Calculated properties

At the r²SCAN level, tetragonal Ga<sub>6</sub>CoSr in P4/mmm shows a plasma frequency of 4.85 eV, a rms Fermi velocity of 6.49 ×10⁵ m/s, a resistivity times mean free path of 14.3 ×10⁻¹⁶ Ω m², a lowest plasma frequency of 3.93 eV, a highest plasma frequency of 5.26 eV and a resistivity times mean free path along best axis of 12.2 ×10⁻¹⁶ Ω m². At the r2SCAN + SOC level, orthorhombic Ir<sub>3</sub>Mn<sub>2</sub>Ti in Cmmm shows an orbital moments (spins along b, Ti) of 0.008 μB and an orbital moments (spins along a, Ti) of 0.006 μB. According to HSE06, ZnCoO3 in C2/c has a theoretical band gap of 1.9 eV. At the r2SCAN+U level, monoclinic VScAc<sub>2</sub>O<sub>6</sub> in P2<sub>1</sub>/c shows an electron effective mass of 1.70 electron masses. At the r²SCAN level, cubic Al<sub>3</sub>MnSr in Pm-3m (remark: metallic, and in good metals electrons carry most of the heat) shows a bulk over shear modulus of 1.32, a longitudinal sound speed of 5.59 km/s, a transverse sound speed of 3.43 km/s, a mean sound speed of 3.79 km/s, a Debye temperature of 408 K and a minimum lattice thermal conductivity of 0.91 W/(m K). According to r²SCAN, NbFe8Al3 in P3m1 has a bulk modulus of 137 GPa. According to r²SCAN, orthorhombic AlLa<sub>3</sub>Si<sub>2</sub> in Pnma has a mean Bader basin volume (La) of 26.4 Å³, a mean Bader basin volume (Al) of 15.8 Å³ and a mean Bader basin volume (Si) of 33.8 Å³. At the r²SCAN level, tetragonal Al<sub>3</sub>AuNi<sub>2</sub> in P4/mmm shows a volume of 13 Å³ per atom.